formula & symmetry & system & method & remark & result \\
\hline
GeBrI & P3m1 & neutral I vacancy, 27-atom cell & rev-vdW-DF2 & doubtful: the moment doesn't fit the electron count, so bands are partly filled on this k-mesh & net spin magnetic moment per cell 0.745 μ_B; maximum atom-resolved spin moment 0.073 μ_B \\
MgI$_2$ & - & neutral Mg-on-I antisite defect (Mg$_{\mathrm{I}}$) in a sheet, 36 atoms/cell & r2SCAN & - & net spin magnetic moment per cell 1 μ_B; maximum atom-resolved spin moment 0.249 μ_B \\
rock-salt PbSe & Fm-3m & neutral Pb vacancy, 32-atom cell & PBE & doubtful & net spin magnetic moment per cell 0.297 μ_B; maximum atom-resolved spin moment 0.015 μ_B \\
ZrMo$_2$O$_8$ & - & Nb incorporated on the Mo sublattice (Nb$_{\mathrm{Mo}}$) in a sheet, Nb doping level: 25% & LAK & - & net spin magnetic moment per cell 1 μ_B \\
ordered In$_{0.75}$Al$_{0.25}$P$_{0.5}$As$_{0.5}$ & #160 & Ge incorporated on the P sublattice (Ge$_{\mathrm{P}}$) (next to 1 Al and 3 In), Ge doping level: 12.5% & PBE & doubtful: the moment doesn't fit the electron count, so bands are partly filled on this k-mesh & net spin magnetic moment per cell 0.555 μ_B; maximum atom-resolved spin moment 0.068 μ_B \\
chalcopyrite CuAlS$_2$ & - & neutral Cu-on-Al antisite defect (Cu$_{\mathrm{Al}}$), 32 atoms/cell & PBE & doubtful: the moment doesn't fit the electron count, so bands are partly filled on this k-mesh & net spin magnetic moment per cell 0.597 μ_B; maximum atom-resolved spin moment 0.061 μ_B \\
LiCrSSe & #160 & neutral vacancy on the S sublattice (V$_{\mathrm{S}}$), 28 atoms/cell & PBE & - & net spin magnetic moment per cell 23 μ_B; maximum atom-resolved spin moment 3.071 μ_B \\
wurtzite AlN & - & neutral vacancy on the Al sublattice (V$_{\mathrm{Al}}$), 36 atoms/cell & r2SCAN & - & net spin magnetic moment per cell 3 μ_B \\
RbNaHI & #99 & Te incorporated on the I sublattice (Te$_{\mathrm{I}}$), Te doping level: 25% & PBE & - & net spin magnetic moment per cell 1 μ_B; maximum atom-resolved spin moment 0.292 μ_B \\
zinc-blende GaP & - & neutral vacancy on the P sublattice (V$_{\mathrm{P}}$), 32 atoms/cell & SCAN & doubtful & net spin magnetic moment per cell 0.262 μ_B; maximum atom-resolved spin moment 0.017 μ_B \\
alpha-Si$_3$N$_4$ & - & neutral vacancy on the Si sublattice (V$_{\mathrm{Si}}$) (site 2 of 2), 28 atoms/cell & LAK & doubtful: the cell, or its vacuum, may be too small for this result & net spin magnetic moment per cell 2 μ_B; maximum atom-resolved spin moment 0.336 μ_B \\
B$_2$PSb & #156 & neutral P self-interstitial (P$_{\mathrm{i}}$), 36 atoms/cell & PBEsol & doubtful: the moment doesn't fit the electron count, so bands are partly filled on this k-mesh & net spin magnetic moment per cell 0.851 μ_B; maximum atom-resolved spin moment 0.288 μ_B \\
AuCrV2O7 & C2 & neutral Cr interstitial, 33-atom cell & PBE+U & - & net spin magnetic moment per cell 15 μ_B; maximum atom-resolved spin moment 3.172 μ_B \\
HfZr$_2$S$_5$Se & #156 & Br incorporated on the Se sublattice (Br$_{\mathrm{Se}}$), 1 of 4 replaced & PBE+D3(BJ) & doubtful & net spin magnetic moment per cell 0.293 μ_B; maximum atom-resolved spin moment 0.037 μ_B \\
ordered Sn$_{0.5}$Ge$_{1.5}$SiN$_4$ & #6 & neutral vacancy on the N sublattice (V$_{\mathrm{N}}$) (site 4 of 8), 28 atoms/cell & LDA & doubtful & net spin magnetic moment per cell 0.161 μ_B; maximum atom-resolved spin moment 0.017 μ_B \\
wurtzite MgTe & - & neutral interstitial Li (Li$_{\mathrm{i}}$), 36 atoms/cell & r2SCAN & - & net spin magnetic moment per cell 0.996 μ_B; maximum atom-resolved spin moment 0.026 μ_B \\
ZnFe2O4 & I41/amd & neutral Fe-on-Zn antisite, 28-atom cell & PBE & doubtful: the moment doesn't fit the electron count, so bands are partly filled on this k-mesh & net spin magnetic moment per cell 5.101 μ_B; maximum atom-resolved spin moment 3.815 μ_B \\
zinc blende ZnS & #216 & neutral vacancy on the Zn sublattice (V$_{\mathrm{Zn}}$), 32 atoms/cell & LDA & doubtful: the moment doesn't fit the electron count, so bands are partly filled on this k-mesh & net spin magnetic moment per cell 0.599 μ_B; maximum atom-resolved spin moment 0.053 μ_B \\
GeTiO3 & - & Sb substituting for Ge in a sheet, 16.7% Sb & LDA & - & net spin magnetic moment per cell 1 μ_B; maximum atom-resolved spin moment 0.149 μ_B \\
CoBi$_2$SnO$_6$ & #146 & neutral vacancy on the Bi sublattice (V$_{\mathrm{Bi}}$) (site 2 of 2), 30 atoms/cell & PBEsol & - & net spin magnetic moment per cell 8 μ_B; maximum atom-resolved spin moment 2.821 μ_B \\
SnSi$_5$C$_6$ & #156 & P incorporated on the C sublattice (P$_{\mathrm{C}}$) (site 2 of 6), 1 of 24 replaced & PBEsol & doubtful & net spin magnetic moment per cell 0.250 μ_B; maximum atom-resolved spin moment 0.007 μ_B \\
ordered Ga$_{0.25}$Al$_{0.75}$P$_{0.5}$As$_{0.5}$ & #6 & Sn incorporated on the Ga sublattice (Sn$_{\mathrm{Ga}}$), 1 of 4 replaced & r2SCAN & doubtful & net spin magnetic moment per cell 0.029 μ_B; maximum atom-resolved spin moment 0.004 μ_B \\
AlPSe$_4$ & #5 & neutral vacancy on the Al sublattice (V$_{\mathrm{Al}}$), 36 atoms/cell & r2SCAN+D3(BJ) & - & net spin magnetic moment per cell 1 μ_B; maximum atom-resolved spin moment 0.236 μ_B \\
MnPS3 & C2/m & V substituting for Mn, 1 in 6 & rev-vdW-DF2 & - & net spin magnetic moment per cell 2 μ_B; maximum atom-resolved spin moment 4.157 μ_B \\
ordered Mg$_{0.2}$Cd$_{0.2}$Hg$_{0.6}$S & #44 & Ag incorporated on the Hg sublattice (Ag$_{\mathrm{Hg}}$) (site 3 of 3), Ag doping level: 16.7% & PBEsol & doubtful & net spin magnetic moment per cell 0.405 μ_B; maximum atom-resolved spin moment 0.072 μ_B \\
ordered Ge$_{0.5}$Si$_{2.5}$N$_4$ & #6 & Al incorporated on the Si sublattice (Al$_{\mathrm{Si}}$) (site 4 of 5), 1 of 10 replaced & HSE06 & doubtful: the k-mesh, or the interpolation on it, may be too coarse & net spin magnetic moment per cell 0.999 μ_B \\
CsRbClI & P4mm & neutral Rb vacancy, 32-atom cell & PBE & - & net spin magnetic moment per cell 0.998 μ_B; maximum atom-resolved spin moment 0.109 μ_B \\
ZnAl2O4 & I41/amd & Pb substituting for Al, 1 in 8 & HSE06 & doubtful & net spin magnetic moment per cell 0.000 μ_B; maximum atom-resolved spin moment 0.000 μ_B \\
zinc-blende ZnO & - & neutral vacancy on the Zn sublattice (V$_{\mathrm{Zn}}$), 32 atoms/cell & PBE & doubtful: the moment doesn't fit the electron count, so bands are partly filled on this k-mesh & net spin magnetic moment per cell 1.146 μ_B; maximum atom-resolved spin moment 0.141 μ_B \\
PtS$_2$ & - & Al incorporated on the Pt sublattice (Al$_{\mathrm{Pt}}$) in a sheet, Al doping level: 25% & HSE06 & doubtful & net spin magnetic moment per cell 0.996 μ_B \\
CdZnSSe & P3m1 & As substituting for S (next to 3 Cd and 1 Zn), 1 in 8 & RPBE & doubtful: the moment doesn't fit the electron count, so bands are partly filled on this k-mesh & net spin magnetic moment per cell 0.771 μ_B; maximum atom-resolved spin moment 0.194 μ_B \\
CrFeO$_3$ & #148 & Co incorporated on the Fe sublattice (Co$_{\mathrm{Fe}}$), 1 of 8 replaced & r2SCAN+rVV10 & - & net spin magnetic moment per cell 15 μ_B; maximum atom-resolved spin moment 3.766 μ_B \\